Simulation summary

Calculations on the Br_O defect in olivine Mg₂SiO₄ with the study of a defect in HSE06 (with r2SCAN's lattice and size correction) yield an E_C − E_D for Br (HSE06) of 1.15 eV, an E_A − E_VBM of the defect (HSE06) of 5.56 eV and an ionisation energy of the defect's deepest level with respect to the nearer band edge (HSE06) of 1.15 eV.
With a hydrogen-like model (on r2SCAN's band mass), we obtain for the Br_O defect in ordered Mg₀.₈Zn₀.₂O (I4/m) (remark: a hydrogen-like estimate) an E_C − E_D for Br (HSE06) of 0.04 eV and an ionisation energy of the defect's deepest level with respect to the nearer band edge (HSE06) of 0.04 eV.